DFT results

Within PBEsol on HSE06 geometries, a selenium–vacancy defect pair (SeAs–VGa) in GaAs (charge 0, spin 1, about Cs symmetry, nucleus: As with 4 Ga at 2.45 to 2.47 Å, 4.06 Å from the atom with the most spin, mean of 2 alike) (remark: the ground state is unsure; the isotropic part lacks core polarization; in a test radical the isotropic part was over 25% off the all-electron value) is found to have an isotropic ⁷⁵As hyperfine coupling a of 6.51 MHz and an axial ⁷⁵As hyperfine coupling b (A∥ = a + 2b) of 7.62 MHz.